compound  case  method  remark  ²H quadrupolar coupling constant (C_Q) [MHz]  η_Q
amorphous oxide of In and Ga in the atomic ratio 3:1  H atom (neighbours Ga at 1.56 Å (which has 3 O), In at 2.30 Å (5 O); nearest O at 2.67 and 2.69 Å) at an O vacancy holding one H (charge -1; as H on metal; the missing O was bonded to 2 In and 2 Ga; nearest metals Ga at 1.8 Å, In at 2.3 Å, In at 2.6 Å, Ga at 3.4 Å and Ga at 3.5 Å)  LAK on r²SCAN geometries  such values missed their lab check, which had only other elements; a learned potential made the glass; the structure isn't a minimum in HSE06; it may ionize in a larger cell; metals trap two of the electrons, and in HSE06 such forms are almost never as stable as charge +1; includes a lasting rearrangement of the glass  0.084  0.16
amorphous In-Ga-Zn-O (In:Ga:Zn = 3:1:2)  H atom (of a hydroxyl; nearest O at 0.993 and 1.72 Å; its O has Zn at 1.92 Å (which has 4 O), In at 2.18 Å (7 O), In at 2.57 Å (6 O)) at an O vacancy holding two H (charge +2; as one H on metal and a hydroxyl; the missing O was bonded to 1 In and 2 Zn; nearest metals Zn at 1.9 Å, Zn at 2.0 Å, In at 2.1 Å, In at 3.3 Å and Ga at 3.4 Å)  HSE06 on r²SCAN geometries  such values missed their lab check, which had only other elements; a learned potential made the glass  0.208  0.08
amorphous In-Ga oxide (In:Ga = 1:2)  H atom (of a hydroxyl; nearest O at 0.986 and 1.70 Å; its O has Ga at 1.90 Å (which has 4 O), Ga at 2.15 Å (6 O), In at 2.59 Å (5 O)) at interstitial H (charge +1; as a hydroxyl; nearest metals Ga at 2.3 Å, Ga at 2.7 Å, In at 2.7 Å, Ga at 2.8 Å and Ga at 2.9 Å)  r²SCAN  such values missed their lab check, which had only other elements; a learned potential made the glass; includes a lasting rearrangement of the glass  0.227  0.09
amorphous oxide of In and Ga in the atomic ratio 1:1  H atom (of a hydroxyl; nearest O at 0.997 and 1.74 Å; its O has Ga at 1.87 Å (which has 4 O), Ga at 1.94 Å (5 O)) at an O vacancy holding two H (charge +2; as one H on metal and a hydroxyl; the missing O was bonded to 3 Ga; nearest metals Ga at 1.9 Å, Ga at 2.0 Å, Ga at 2.4 Å, In at 3.3 Å and Ga at 3.3 Å)  HSE06 on r²SCAN geometries  such values missed their lab check, which had only other elements; a learned potential made the glass  0.199  0.08
amorphous In-Ga-Zn-O (In:Ga:Zn = 1:3:6)  H atom (neighbours Ga at 1.61 Å (which has 3 O), Zn at 2.08 Å (4 O); nearest O at 2.59 and 2.67 Å) at an O vacancy holding one H (charge +1; as H on metal; the missing O was bonded to 2 Ga and 2 Zn; nearest metals Zn at 1.8 Å, Ga at 1.9 Å, Ga at 2.4 Å, Zn at 2.4 Å and Ga at 3.5 Å)  r²SCAN  such values missed their lab check, which had only other elements; a learned potential made the glass  0.066  0.16
amorphous In-Ga-Zn-O (In:Ga:Zn = 2:3:1)  H atom (neighbours In at 1.91 Å (which has 6 O), In at 2.06 Å (6 O); nearest O at 2.55 and 2.59 Å) at an O vacancy holding one H (charge +1; as H on metal; the missing O was bonded to 3 In and 1 Ga; nearest metals In at 2.3 Å, In at 2.4 Å, Ga at 2.4 Å, In at 2.5 Å and Ga at 2.8 Å)  LAK on r²SCAN geometries  such values missed their lab check, which had only other elements; a learned potential made the glass  0.032  0.63
amorphous In-Ga-Zn-O (In:Ga:Zn = 1:2:1)  H atom (neighbours Ga at 1.54 Å (which has 3 O), Zn at 2.20 Å (4 O); nearest O at 2.65 and 2.67 Å) at an O vacancy holding two H (charge 0; as two H on metals; the missing O was bonded to 2 Ga and 1 Zn; nearest metals Ga at 1.7 Å, Zn at 2.6 Å, Ga at 2.6 Å, Ga at 3.1 Å and Ga at 3.1 Å)  LAK on r²SCAN geometries  such values missed their lab check, which had only other elements; a learned potential made the glass; includes a lasting rearrangement of the glass  0.090  0.06
amorphous Ga2O3  H atom (neighbours Ga at 1.54 Å (which has 3 O); nearest O at 2.48 and 2.61 Å) at interstitial H (charge -1; as H on metal; nearest metals Ga at 1.5 Å, Ga at 2.5 Å, Ga at 2.8 Å, Ga at 3.0 Å and Ga at 3.2 Å)  LAK on r²SCAN geometries  such values missed their lab check, which had only other elements; a learned potential made the glass; usually not the lowest form at this charge; includes a lasting rearrangement of the glass  0.086  0.10